{"formula": "gamma-PdCl2", "case": "2D sheet, 4 layers", "xc": "mTASK", "valence band maximum below the vacuum level [eV]": 6.7}
{"formula": "Ba2Au4In3Sb", "sg": "C222", "case": "Cd substituting for In (5-fold site), 1 in 9", "xc": "PBEsol", "average DOS within approximately ±0.4 eV of the Fermi level [states/eV per atom]": 0.513}